With r2SCAN, we obtain for a (10-11) slab of Ta₇Cr₆ (R-3m) (4.2 Å film) an average nearest-neighbor distance ⟨d_NN⟩ of 2.385 angstrom, a z_max − z_min of the slab's atomic positions of 3.252 angstrom and a separation of the closest pair of atoms of 2.130 angstrom. With r²SCAN+SOC, we obtain for Pb on the Zr site (Pb(Zr)) in Zr₃O (R-3c) (1 in 24) a near-Fermi-level density of states (DOS, window half-width ≈ 0.4 eV) of 0.577 states/eV per atom. Calculations on Bi on the Y site (Bi(Y)) (next to 5 P and 1 Se) in Y₄P₃Se (I4/mmm) (1 in 16) with r²SCAN+SOC yield an energy of substitution of 5.0 eV. Calculations on a neutral Au-site vacancy (V(Au)) in Ni₅AuSn₂ (Ama2) (48-atom cell, from the pure elements) with r2SCAN yield an E_f of 0.1 eV. Calculations on a (110) slab of Cu₂HgSiSe₂Te₂ (Fmm2) (11.8 Å film) with LDA yield an E_vac − E_F of 5.3 eV. Calculations on Hf2FeCu (Fm-3m) with PET-OMat-S (machine-learned potential) (remark: without LO-TO splitting) yield a highest Γ-point phonon frequency of 164 cm-1. With r2SCAN, we obtain for K₂Na₂PbO₄ (C2/m) a heat of formation of -1.4 eV atom⁻¹. Calculations on MgAg₂SiSe₄ (I-42m) with SevenNet-l3i5 (machine-learned potential) yield a K_0 of 49 GPa. Calculations on a two-dimensional (2D) nanosheet of ordered Sn₀.₅Ge₀.₅S₀.₅Se₀.₅ (P2₁/m) (1 layer) with HSE06@PBE yield an ionization energy of 5.0 eV. With PET-MAD-S 1.6+D3(BJ) (machine-learned potential), we obtain for Cs₂RbAsF₆ (Fm-3m) a heat of formation of -2.7 eV atom⁻¹. With r²SCAN+D4, we obtain for a (010) slab of K₂HSBr (P2₁/m) (14.4 Å film) an electron affinity χ of 1.3 eV. Calculations on a (100) slab of HfTi₂Ga₂ (P4/mbm) (3.6 Å film) with HSE06 yield a near-Fermi-level density of states (DOS, window half-width ≈ 0.2 eV) of 0.878 states/eV per atom.